Computed values

Within r2SCAN+rVV10, BaCa4Pd5 (space group P4/mmm) is found to have a N(E) within ~0.4 eV of EF of 0.334 states/eV per atom.
Within DFT-HSE06, fluorine replacing carbon (F(C)) in Sc3CP (space group Cmcm) (1 out of 6) (remark: doubtful: the average over energy may be far from the value at the Fermi level itself, and can even change the other way) is found to have a N(E) within ~0.4 eV of EF of 0.491 states/eV per atom.